## clean Si(001)-(2×1) apart from the reaction site, reaction Ga(CH3)2* → GaCH3* + CH3* (decomposition of an adsorbed fragment; the group's CH3 moves to a surface Si atom that is three or more bonds from its site, and its Ga atom bonds to a surface Si atom that is two bonds from its site) at the two atoms of one dimer (Si-Ga(CH3)2 and Si-CH3), surface supercell of 2.36 nm²
r²SCAN+rVV10 results
remark: a state with two lone dangling bonds may have a lower, spin-polarized form
change in the calculated reaction energy on including ZPE: 0.06 eV